Computed values

half-Heusler CoSbTi (#216), P = 4 GPa by PET-OMAD-S (machine-learned potential) → volume 16.0 Å³/atom